Simulation summary

r²SCAN run on Ba3SrFe2S9 in P3m1 (remark: not the ground state) finished: heat of formation = -1.28 eV per atom
GGA-PBEsol run on BaHTeI in P6_3mc finished: electron effective mass m* = 0.66 m₀